DFT results

crystal	case	method	remark	⁶⁷Zn C_Q magnitude averaged over all sites [MHz]	mean abs(C_Q) of ⁶⁷Zn (3 sites, Zn–O CN = 3) [MHz]	mean abs(C_Q) of ⁶⁷Zn (19 sites, Zn–O CN = 4) [MHz]
InGaZnO₄ (amorphous, low density, 5.24 g/cm³)	24 Zn atoms, defect-free, quenched sample 1	r2SCAN with semicore states	such values missed their lab check; a learned potential made the glass	27.0	51.5	23.9